DFT results

## second transition state for Y–O bond cleavage in Y(OH)F(H2O)-OY(OH)2(H2O) (Y2O3 cluster model) by HCl in aqueous solution, 3 further explicit waters, etchant at 1 mol/L, its parts already together, a path on which the metal first binds the new group; at this point: Y-O breaks
ωB97M-V/SMD//B3LYP-D4 results
Y(central)–O(leaving) Wiberg index: 0.10